Computed values

compound, space group, theory, remark, harmonic average of the effective mass of holes over crystal directions [m_e]
C3H9Br2IS, C2/c, BEEF-vdW, doubtful, 4.075